First-principles data

- SiClCH3 adsorbed on Co(0001): rev-vdW-DF2 shortest Si-Co distance (adsorbate Si, surface Co) 2.23 Å, shortest Cl-Co distance (adsorbate Cl, surface Co) 2.47 Å, intra-adsorbate C–H bond length 1.10 Å, intra-adsorbate C–Si bond length 1.88 Å, intra-adsorbate Si–Cl bond length 2.24 Å
- SiF₂ on Si-terminated CoSi₂(111): rev-vdW-DF2 shortest Si-Co distance (adsorbate Si, surface Co) 2.19 Å, minimum Si(ads)-Si(surf) bond distance 2.39 Å, intra-adsorbate F–Si bond length 1.61 Å